First-principles data

| Formula | Symmetry | Case | Functional | Elastic constant C33 [GPa] | Elastic constant C44 [GPa] | Poisson's ratio (Hill average) | Longitudinal speed of sound in a polycrystal [km/s] | Transverse speed of sound in a polycrystal [km/s] | Elastic Debye temperature [K] |
|---|---|---|---|---|---|---|---|---|---|
| Re5Ta4Ti | No. 123 | keeping the TiTa4Mn5 lattice | r2SCAN meta-GGA | 789.4 | 196.2 | 0.311 | 6.113 | 3.198 | 443.0 |
| NbLi3O4 | No. 139 | - | DFT (PBEsol) | 115.8 | 99.28 | 0.167 | 7.719 | 4.881 | 772.9 |
| Ir3MoHf4 | No. 139 | - | r2SCAN meta-GGA | 381.5 | 83.06 | 0.309 | 4.513 | 2.374 | 304.9 |
| RhYC | No. 131 | keeping the YCoC lattice | DFT (PBEsol) | 177.8 | 55.00 | 0.358 | 6.290 | 2.957 | 405.3 |
| CuMo2Nb3 | No. 123 | - | r2SCAN meta-GGA | 299.4 | 37.01 | 0.370 | 5.503 | 2.501 | 332.2 |
| Zn2AuBaSi | No. 107 | - | DFT (PBEsol) | 105.7 | 43.41 | 0.298 | 3.877 | 2.081 | 251.9 |
| AlAgSe2 | No. 84 | - | HSE06 hybrid DFT | 42.62 | 1.93 | 0.227 | 1.796 | 1.067 | 110.2 |
| AuAgCu4Y6 | No. 139 | - | DFT (PBEsol) | 124.9 | 38.24 | 0.311 | 4.201 | 2.200 | 265.8 |